Within the study of a defect (r2SCAN, against HSE06's band edges), H_i in Be3Te4Zn [No. 31] is found to have a defect formation energy E_f (E_F at midgap, most favorable chemical potentials) of 1.62 eV.

Within the study of a defect (r2SCAN, against HSE06's band edges), H_i in MoNa2Nb2O6 [No. 20] is found to have a defect formation energy E_f (E_F at midgap, most favorable chemical potentials) of 2.58 eV.

Cu_Mg in MgO2Zn [No. 123] was studied in the study of a defect (r2SCAN, against HSE06's band edges), where its defect formation energy E_f (E_F at midgap, most favorable chemical potentials) equals 0.73 eV.

Cu_i in GeHfO6Sr2 [No. 87] was studied in the study of a defect (r2SCAN, against HSE06's band edges), where its defect formation energy E_f (E_F at midgap, most favorable chemical potentials) equals 4.66 eV and its Cu_i formation energy (E_F at midgap, elemental Cu reference) equals 4.66 eV.

Within the study of a defect (r2SCAN, against HSE06's band edges, with one trapped carrier's self-interaction removed), K on Ba's site in Ba4Sn3O10 [Cmce] is found to have a defect formation energy E_f (E_F at midgap, most favorable chemical potentials) of -0.15 eV.

Within the study of a defect (r2SCAN+rVV10, against HSE06's band edges), H_i in AlCu3In2Te6 [No. 122] is found to have a defect formation energy E_f (E_F at midgap, most favorable chemical potentials) of 1.69 eV.

Within the study of a defect (r2SCAN, against HSE06's band edges), Ni_Cu in CuHfHgNaO4 [No. 57] is found to have a defect formation energy E_f (E_F at midgap, most favorable chemical potentials) of 1.32 eV.

Within the study of a defect (r2SCAN, against HSE06's band edges, with one trapped carrier's self-interaction removed), Na on Ca's site in Ca4CdO5 [I4/mmm] is found to have a defect formation energy E_f (E_F at midgap, most favorable chemical potentials) of -0.30 eV.

N_C in Ba3C6Sr [No. 2] was studied in the study of a defect (r2SCAN+rVV10, against HSE06's band edges), where its defect formation energy E_f (E_F at midgap, most favorable chemical potentials) equals -0.19 eV.

H_i in CdHg2S2Se [No. 36] was studied in the study of a defect (r2SCAN, against HSE06's band edges), where its defect formation energy E_f (E_F at midgap, most favorable chemical potentials) equals 0.54 eV.

Within the study of a defect (r2SCAN+rVV10, against HSE06's band edges), interstitial H in antiperovskite Sr3SbN [Pm-3m] is found to have a defect formation energy E_f (E_F at midgap, most favorable chemical potentials) of 0.10 eV.

Within the study of a defect (r2SCAN, against HSE06's band edges), N_O in Hf3N2O6S8Ta2Zr3 [No. 1] is found to have a defect formation energy E_f (E_F at midgap, most favorable chemical potentials) of 0.87 eV.

Li_Mg in AlCsMgTe3 [No. 15] was studied in the study of a defect (r2SCAN+rVV10, against HSE06's band edges, with one trapped carrier's self-interaction removed), where its defect formation energy E_f (E_F at midgap, most favorable chemical potentials) equals 0.21 eV.

Li_Mg in CdMg2Te3 [No. 36] was studied in the study of a defect (r2SCAN+rVV10, against HSE06's band edges, with one trapped carrier's self-interaction removed), where its defect formation energy E_f (E_F at midgap, most favorable chemical potentials) equals 0.15 eV.

Within the study of a defect (r2SCAN, against HSE06's band edges), N_O in calcium titanate-type Al2MgO4 is found to have a defect formation energy E_f (E_F at midgap, most favorable chemical potentials) of 0.70 eV.

H_i in BeCdTe4Zn2 [No. 31] was studied in the study of a defect (r2SCAN+rVV10, against HSE06's band edges), where its defect formation energy E_f (E_F at midgap, most favorable chemical potentials) equals 1.69 eV.

Within the study of a defect (r2SCAN+rVV10, against HSE06's band edges), H_i in Be4PoTe3 [No. 215] is found to have a defect formation energy E_f (E_F at midgap, most favorable chemical potentials) of 1.80 eV.

H_i in Ag12Ge6OS12 [No. 1] was studied in the study of a defect (r2SCAN, against HSE06's band edges), where its defect formation energy E_f (E_F at midgap, most favorable chemical potentials) equals 1.34 eV.

H_i in O4Rb3V [No. 62] was studied in the study of a defect (r2SCAN, against HSE06's band edges), where its defect formation energy E_f (E_F at midgap, most favorable chemical potentials) equals 0.77 eV.

Within the study of a defect (r2SCAN+rVV10, against HSE06's band edges, with one trapped carrier's self-interaction removed), P on S's site in Rb3Li3Zn3TeS5 [Imm2] is found to have a defect formation energy E_f (E_F at midgap, most favorable chemical potentials) of 0.56 eV.

Within the study of a defect (r2SCAN+rVV10, against HSE06's band edges), H_i in I6PbPt [No. 15] is found to have a defect formation energy E_f (E_F at midgap, most favorable chemical potentials) of 1.31 eV and a formation energy of interstitial H⁺ with the Fermi level at the valence band maximum of 0.53 eV.

Within the study of a defect (r2SCAN, against HSE06's band edges), Cu_i in AlCaNdO6Ti [No. 7] is found to have a defect formation energy E_f (E_F at midgap, most favorable chemical potentials) of 3.99 eV and a Cu_i formation energy (E_F at midgap, elemental Cu reference) of 3.99 eV.

Within the study of a defect (r2SCAN+rVV10, against HSE06's band edges, with one trapped carrier's self-interaction removed), Si_Al in AlO4Sb [No. 113] is found to have a defect formation energy E_f (E_F at midgap, most favorable chemical potentials) of 0.45 eV.

Within the study of a defect (r2SCAN, against HSE06's band edges), F on O's site in Lu2Si2O7 [P21/c] is found to have a defect formation energy E_f (E_F at midgap, most favorable chemical potentials) of 0.30 eV.